Simulation summary

triclinic C6H14N4O4S2 in #2, external pressure of 2 GPa by vdW-DF3-opt2 -> calculated bandgap 2.3 eV
orthorhombic Mg5MnPt6 in #71 by optB88-vdW (remark: not the ground state; doubtful: it includes the strain energy of another functional's geometry) -> ΔH_f -0.8 eV atom⁻¹
HfIr2VO8 in C222 by r²SCAN -> density of electronic states g(E) within roughly 0.4 eV on either side of the Fermi level 0.443 states/eV per atom
L10 CoPt in P4/mmm, +4.5% biaxial strain in the (001) plane, other dimensions held by MACE-MPA-0 (machine-learned potential) -> strain energy E_s 79.36 meV atom⁻¹, ⟨σ_∥⟩ (tension positive) 18.39 GPa
Rh3CuAl2 in P3m1 by r2SCAN+rVV10 -> density of electronic states g(E) within roughly 0.2 eV on either side of the Fermi level 0.492 states/eV per atom
tetragonal Ga2BP2As in #119 by r²SCAN -> C13 64.42 GPa, C33 186.1 GPa, C44 78.26 GPa, polycrystalline Poisson's ratio ν (Hill average) 0.225, empirical-model Hv 10.18 GPa, longitudinal acoustic velocity (polycrystalline average) 6.538 km s⁻¹
cubic In3GaO in #221 by GGA-PBEsol -> mean atomic volume 21 Å³/atom
beta-RbCuC2 by LDA -> ΔH_f 0.4 eV atom⁻¹
hexagonal Mg2CoSn in #194 by PET-OMat-S (machine-learned potential) -> lowest zone-center optical phonon frequency (negative if imaginary) 77.02 cm^-1
cubic Co7Sn in #225, fixed Rh7Sn cell by r²SCAN -> density of electronic states g(E) within roughly 0.2 eV on either side of the Fermi level 0.872 states/eV per atom, degree of spin polarisation around E_F -67.88 %, maximum atom-resolved spin moment 2.003 μ_B
BiIn2ScTe6 in Cm by r2SCAN+D3(BJ) (remark: doubtful) -> hole eff. mass (directional harmonic avg.) 0.423 m0
GaAlP2 in P3m1, +1% biaxial strain in the (0001) plane by LDA (remark: doubtful) -> CBM effective mass 0.15 m0
trigonal CsHgTlCl6 in #149, under uniaxial strain of +2% in the [11-20] direction by mBJ -> CBM effective mass 2.40 m0
PuF3 in P63/mmc, +2.4% uniaxial strain along [11-20] by mBEEF -> magnetic moment per atom 1.2 Bohr magnetons per atom
Rb2AgCrI6 in P-3m1, spins alternating (0001) planes by HSE -> calculated bandgap 1.6 eV
orthorhombic RuCo2IrRh2Al6 in #42 by MACE-MPA-0 (machine-learned potential) -> G_H 116.3 GPa, aggregate Young's modulus Y (VRH) 293.8 GPa, maximum zone-centre vibrational frequency of the computational cell 384.8 cm^-1, total energy minus that of the Pmm2 configuration in which 33% of pairs are unlike 1.629 meV atom⁻¹, polycrystalline Poisson's ratio ν (Hill average) 0.264, longitudinal acoustic velocity (polycrystalline average) 6.600 km s⁻¹